With r2SCAN+rVV10, we obtain for monoclinic (P21/c) ZrO2 with Ga on 3.12% of the cation sites and F on 1.56% of the anion sites (stress-free, one quasi-random Zr31GaO63F cell) (remark: not checked against measurements) a ΔE relative to the polar Pca2_1 phase of -32.4 meV per formula unit.